First-principles data

crystal, symmetry, functional, result
AmAl2S4, "Cccm, orthorhombic", r2SCAN meta-GGA, average Al Bader charge 2.35 e; average Am Bader charge 1.51 e; average S Bader charge -1.55 e
AuRuTa, "I4mm, tetragonal", r2SCAN meta-GGA, magnitude of e²qQ/h at the Ru site 193 MHz; position of the highest-frequency peak in the ruthenium NQR spectrum 57.9 MHz